formula; case; functional; remark; result
amorphous In-Ga-Zn oxide (In:Ga:Zn = 5:1:3); "O atom (bonded to 2 In and 2 Zn; 3.70 Å from the defect) at an O vacancy (charge +2; the missing O was bonded to 2 In and 2 Zn; nearest metals In at 2.1 Å, Zn at 2.4 Å, In at 2.5 Å, Zn at 2.7 Å and Zn at 2.9 Å)"; DFT (r2SCAN); "not checked against measurements; a learned potential made the glass; includes a lasting rearrangement of the glass; without the cell's charged background, about 0.2 eV higher per unit of positive charge; with the core hole its sign may differ"; "initial-state ΔBE(O 1s) vs. the O mean in the defect-free film 0.34 eV; O 1s binding energy shift in the initial-state approximation, relative to the same atom without the defect 0.21 eV"
an extra Al atom in amorphous Si4O5N2; charge 0, mean over cells; DFT (r2SCAN); "not checked against measurements; a learned potential made the glass; charge or spin leaves the guest in some cells; a lower path may be missing"; E_m for migration 10 Å away from the lowest-energy site 3.19 eV